DFT results

According to transition-state theory on HSE06-D3(BJ)//r²SCAN+rVV10, dichlorobis(cyclopentadienyl)hafnium adsorbed on a full inhibitor layer of butanethiol (bound by BuSH + OH* → C4H9S* + H2O; 3.3 per nm²) on a-HfO2 slab with 6.7 surface OH per nm² (surface cell area 1.19 nm², p = 10 Pa) (remark: not checked against measurements; one patch of a glass that a learned potential made; with estimated vibrations) has a log10 of the equilibrium fractional coverage of the molecular (non-dissociated) precursor state at 250 °C, ignoring its reactions of -5.9. According to transition-state theory on optB88-vdW//r²SCAN+rVV10, (tert-butyl)(dimethylamino)dimethylsilane adsorbed on methylated amorphous SiO2 with 2.8 Si-CH3/nm² and 1.4 OH/nm² (model of SiOCH) (surface cell area 1.45 nm², p = 10 Pa) (remark: not checked against measurements; one patch of a glass that a learned potential made; the slab may have a lower form) has a log10 of the equilibrium fractional coverage of the molecular (non-dissociated) precursor state at 250 °C, ignoring its reactions of -5.6. At the transition-state theory on optB88-vdW//r²SCAN+rVV10 level, bis(ethylcyclopentadienyl)ruthenium adsorbed on a full inhibitor layer of butyltrihydroxysilane (bound by Si(nBu)(OH)3 + NH2* → SiC4H11O3* + NH3; 3.4 per nm²) on amorphous Si3N4 with 4.3 NH2 and 4.3 NH per nm² (1.16 nm² cell, gas at 10 Pa) (remark: not checked against measurements; one patch of a glass that a learned potential made; the slab has a lower form; with estimated vibrations) shows a log10 of the equilibrium fractional coverage of the molecular (non-dissociated) precursor state at 250 °C, ignoring its reactions of -3.2. At the transition-state theory on r²SCAN+rVV10 level, MoO2Cl2 adsorbed on a full inhibitor layer of aniline (bound by aniline → C6H6N* + ½ H2; 2.6 per nm²) on clean (110) surface of molybdenum (surface cell area 1.54 nm², p = 10 Pa) (remark: not checked against measurements; the adsorbed precursor is ionized, so this holds only at about one per cell; with estimated vibrations) shows a log10 of the equilibrium fractional coverage of the molecular (non-dissociated) precursor state at 400 °C, ignoring its reactions of -4.7.